Calculated properties

Compound; Space group; Case; Functional; Remark; Result
MnPtSeS3; Cm, no. 8; -; DFT-HSE06; -; theoretical band gap 0.00 eV
C4H10N4O2; P-1, no. 2; -; HSE06+D3; -; longest distance from N to its first shell of neighbours 1.021 Å
U3As4; I-43d, no. 220; -; PET-OMat-S (machine-learned potential); without LO-TO splitting; highest zone-center phonon frequency 196 cm⁻¹
PdAu; Fd-3m, no. 227; -; vdW-DF-C09; doubtful: the k-mesh, or the interpolation on it, may be too coarse; density of states within about 0.4 eV of the Fermi level 0.819 states/eV per atom
NiAuCuIn; P4_222, no. 93; -; DFT-r2SCAN; -; formation energy -0.08 eV per atom
Hf5ZrO3; R3, no. 146; -; DFT-HSE06; -; density of states within about 0.2 eV of the Fermi level 0.189 states/eV per atom
Hf2FePtSb2; I-42d; -2.4% biaxial strain in the (001) plane; DFT-HSE06; -; theoretical band gap 1.73 eV
TaCu; Pm-3m; -; MS2; doubtful; mean Fermi velocity 3.612 10⁵ m/s